Calculated properties

α-cristobalite SiO2(101) with 4.9 single silanols per nm², band of the O-H stretch of weakly hydrogen-bonded OH bonded to Si (the lower in wavenumber of 2 such; 2 modes per cell) at the reacting site before the step O-H* + SiMe3(NMe2) → O-SiMe3* + HNMe2, 1.6 nm² cell; r2SCAN+rVV10 (remark: such values missed their lab check in r2SCAN+rVV10; rough for a hydrogen-bonded group); band position with Morse anharmonic correction: 3499 cm-1